Computed values

formula, symmetry, system, method, result
monoclinic Zr₂ON₂, C2/m, point defect Sc_Zr, "the study of a defect (r2SCAN, against HSE06's band edges, with one trapped carrier's self-interaction removed)", "classical capture barrier 2.01 eV; acceptor-related emission peak energy 2.09 eV; defect formation energy E_f (EF at midgap, most favorable chemical potentials) 1.20 eV"
cubic Rb₂Pb₂O₃, I2₁3, point defect N_O, "the study of a defect (r2SCAN, against HSE06's band edges)", "classical capture barrier 0.52 eV; hν_max of the emission band 1.07 eV; defect formation energy E_f (EF at midgap, most favorable chemical potentials) 2.67 eV"
InGaO₃ II, -, point defect N_O, "the study of a defect (r2SCAN, against HSE06's band edges)", "classical capture barrier 0.80 eV; acceptor-related emission peak energy 1.80 eV; defect formation energy E_f (EF at midgap, most favorable chemical potentials) 2.08 eV"